Computed values

[DFT (PBEsol)] tetragonal ordered Cd0.6Zn0.4S [I-4m2, tetragonal]: GH = 22.52 GPa, Young's modulus E in the Hill approximation = 60.84 GPa, elastic constant C11 = 103.9 GPa, elastic constant C12 = 38.45 GPa, elastic constant C13 = 59.54 GPa
[MN12-SX] trigonal Ge2Ga2Te5 [P-3m1, trigonal]: density of states N(E) averaged over approximately EF ± 0.2 eV = 0.201 states/eV per atom
[BEEF-vdW] K2SiAsP [Ima2], -2.4% uniaxial strain along [001], other dimensions held: calculated band-gap energy = 1.23 eV
[evGW@r²SCAN] tetragonal Mg4MnSTe4 [I-4, tetragonal]: calculated band-gap energy = 3.76 eV
[r2SCAN meta-GGA] monoclinic HfTiVTa2C5 [Pm, monoclinic], +2.4% biaxial strain in the (001) plane, other dimensions held: density of states N(E) averaged over approximately EF ± 0.4 eV = 0.324 states/eV per atom, strain energy Es = 25.71 meV/atom, mean in-plane stress (negative in compression) = 15.06 GPa
[r2SCAN meta-GGA] Pd4Co3Sn2 [C2/m]: density of states N(E) averaged over approximately EF ± 0.2 eV = 0.531 states/eV per atom, spin polarization near EF = -45.01 %, largest atomic spin magnetic moment = 1.877 μ_B
[HSEsol] ilmenite-type ZnTiO3, +3% biaxial strain in the (0001) plane, other dimensions held: calculated smallest valence-to-conduction band gap at the same k-point = 4.691 eV; vs measured: unstrained ZnTiO3 (R-3): band gap 3.1 eV
[r2SCAN meta-GGA] hexagonal Hf4AlC2Se [P-6m2, hexagonal]: a = 3.345 angstrom, lattice parameter c = 13.34 angstrom, ρ = 10.85 g/cm³, mean nearest-neighbour distance = 2.425 angstrom, min. Se–1NN distance = 2.741 angstrom, longest center-to-vertex distance in the Se coordination polyhedron = 2.741 angstrom
[r2SCAN meta-GGA] orthorhombic ZrRhP [Pnma, orthorhombic]: density of states N(E) averaged over approximately EF ± 0.4 eV = 0.231 states/eV per atom
[DFT (PBEsol)] rhombohedral B2PAs [R3m, rhombohedral], +2.4% biaxial strain in the (10-10) plane, other dimensions held: εs = 9.8
[r²SCAN+rVV10] GeSe [P63mc]: ρ = 4.498 g/cm³, mean nearest-neighbour distance = 2.564 angstrom, a = 4.731 angstrom, lattice parameter c = 5.776 angstrom, closest interatomic contact involving germanium = 2.564 angstrom; vs measured: GeSe (orthorhombic, Pnma): density 5.52 g/cm³
[rev-vdW-DF2] MnS6F2 [C2/m], spins alternating (001) planes: largest atomic spin magnetic moment = 4.433 μ_B, energy difference ΔE with respect to the ferromagnetically initialised state = -19.47 meV per Mn atom
[PET-OMat-S (machine-learned potential)] orthorhombic SrMg2Ag [Cmcm, orthorhombic]: B0 = 29 GPa
[r²SCAN+rVV10] trigonal Hf4WS4Se6 [P3m1, trigonal] (remark: doubtful: the average over energy may be far from the value at the Fermi level itself, and can even change the other way): density of states N(E) averaged over approximately EF ± 0.4 eV = 0.204 states/eV per atom
[r²SCAN+D4] triclinic C26H8I2F14N2O4 [P-1, triclinic] (remark: doubtful: it includes the strain energy of another functional's geometry): E_f = -0.71 eV atom⁻¹
[DFT (PBEsol)] rhombohedral MnIr2Sn4 [R-3m, rhombohedral] (remark: not the ground state): elastic constant C44 = -7.79 GPa, largest atomic spin magnetic moment = 3.347 μ_B
[r2SCAN meta-GGA] tetragonal MnFe3Ni12 [P4/mmm, tetragonal]: density of states N(E) averaged over approximately EF ± 0.4 eV = 0.546 states/eV per atom, spin polarization near EF = -46.52 %, GH = 109.2 GPa, Young's modulus E in the Hill approximation = 278.6 GPa, elastic constant C11 = 294.6 GPa, elastic constant C12 = 158.8 GPa
[HSE06 hybrid DFT] In3Al2PSb4 [C2], +1.5% biaxial strain in the (001) plane: calculated smallest valence-to-conduction band gap at the same k-point = 0.944 eV, harmonic mean of the directional hole effective masses = 0.130 m₀, strain energy Es = 3.995 meV/atom, mean in-plane stress (negative in compression) = 1.387 GPa
[DFT (PBEsol)] hexagonal NiWSb2 [P6_3/mmc, hexagonal]: B0 = 145 GPa
[HISS] tetragonal CoRh6Au [P4/mmm, tetragonal] (remark: not the ground state): calculated band-gap energy = 0.00 eV
[DFT (PBEsol)] monoclinic SrMnNiGa2 [C2, monoclinic]: calculated band-gap energy = 0.00 eV
[rVV10] CFN [P4/nmm] (remark: doubtful): harmonic mean of the directional hole effective masses = 2.483 m₀
[TASK] In3GaAl2As6 [Cm], +2.4% biaxial strain in the (001) plane: harmonic mean of the directional hole effective masses = 0.193 m₀, 50th-percentile optical transition energy = 4.846 eV
[r2SCAN meta-GGA] trigonal Ba2SrAl2SnSe9 [P-3m1, trigonal]: ρ = 5.163 g/cm³, mean nearest-neighbour distance = 2.735 angstrom, a = 7.235 angstrom, lattice parameter c = 8.839 angstrom, mean bond length between the Se site and its 2 nearest neighbours = 2.557 angstrom